Calculated properties

When Cs3VSe4 (I-43m) is calculated with a constant relaxation time in r2SCAN with spin-orbit coupling, the Seebeck coefficient at 600 K and an electron concentration of 10²¹ cm⁻³ in the constant relaxation time approximation is -111 μV/K and the p-type Seebeck coefficient S (CRTA, p = 10²¹ cm⁻³, T = 600 K) is 140 μV/K.
When CsInO2 (I-42d) is calculated with r2SCAN+rVV10, the magnetization M is 0.00 μ_B/atom.
We ran PBEsol on Pd2HgTl (Fm-3m) and found that its E_form is -0.19 eV per atom.
When Cs2MoO2F4 (Cm) is calculated with r2SCAN, the ε_∞ (r2SCAN) is 2.54.
We ran r2SCAN on TiNb2MoN4 (R3m) and found that its ρ is 7.81 g cm⁻³, its atomisation energy per atom is 6.49 eV per atom and its total DOS at the Fermi energy is 0.48 per eV per atom.
We ran r2SCAN+rVV10 on RbBa4Sb3O (I4/mcm) and found that its theoretical bandgap energy is 1.17 eV.
When CsInSnTe4 (I-4) is calculated with HSE06, the theoretical bandgap energy is 1.65 eV.
We ran r2SCAN on barium aluminosilicate (P2_1/c) and found that its ε(0) is 6.4. Experiment gives BaAl2Si2O8 (phase not stated) a static permittivity of 6.36 (ceramic, microwave frequency).
We ran r2SCAN on Li2AgIn (F-43m) and found that its frequency of the highest optical mode at q = 0 neglecting LO–TO splitting is 346 cm⁻¹, its wavenumber of the softest optical phonon is 120 cm⁻¹ and its root mean square phonon frequency ω_rms is 219 cm⁻¹.
We ran r2SCAN on Nb5V4S (Amm2) and found that its signed spin polarisation of the current (majority +, minority −) is 0.0 %, its ħω_p (minimum over directions) is 1.17 eV, its ω_p (maximum over directions) is 4.43 eV, its electron mean free path–resistivity product λρ_0 is 11.4 10⁻¹⁶ Ω m², its ρλ product along the best axis is 7.3 10⁻¹⁶ Ω m² and its ρλ along the worst axis is 72.9 10⁻¹⁶ Ω m².
We ran r2SCAN, from the Fermi surface on Zr3Ru (P4/mmm) and found that its average plasma frequency is 4.77 eV.
We ran a learned potential, in random cells that it relaxed and DFT didn't on RuRhSb2 (P21/m) (pair: Rh Ru) and found that its MLIP ordering energy (MLIP-relaxed cells, no DFT relaxation) is -3 meV/atom.